Calculated properties

| Compound | Symmetry | System | Method | Remark | Result |
|---|---|---|---|---|---|
| hafnium tungsten nitride HfWN2 | P-6m2 | - | DFT (LDA) | - | DOS near EF (about ±0.2 eV) 0.240 states/eV per atom; Fermi-surface average of vF 2.868 10⁵ m/s |
| gallium telluride GaTe | - | free-standing 2D crystal | DFT-r2SCAN | without LO-TO splitting | top zone-centre optical mode 290 cm-1 |
| InGaS2 | P-3m1 | - | DFT (LDA) | - | directionally averaged hole effective mass (harmonic mean) 0.269 mₑ |
| La-Mn-Zn compound LaMnZn2 | P4/mmm | -2.25% (001) biaxial strain, out-of-plane dimension fixed | DFT-r2SCAN | - | net magnetic moment μ 0.9 μB/atom |
| nickel oxide NiO | - | free-standing 2D crystal | DFT-PBEsol | - | DOS near EF (about ±0.4 eV) 0.910 states/eV per atom; spin polarisation near the Fermi level -40.12 %; highest Γ-point phonon frequency of the simulation cell 597.8 cm-1; largest local spin magnetic moment μ_spin 0.852 μB |
| CsCuCl2 | Cmcm | - | DFT-PBEsol | - | lowest ω_opt(Γ) (< 0 if imaginary) -81.64 cm-1 |
| ordered Mg0.5Zn0.5 | Pmma | - | CHGNet 0.3.0 (machine-learned potential) | without LO-TO splitting | top zone-centre optical mode 204 cm-1 |
| hafnium molybdenum nitride Hf3MoN2 | Amm2 | [001] axis strained by +3.6%, remaining dimensions unchanged | PET-OMat-S (machine-learned potential) | - | strain energy per atom 19.87 meV atom⁻¹; uniaxial stress σ (positive in tension) 10.47 GPa |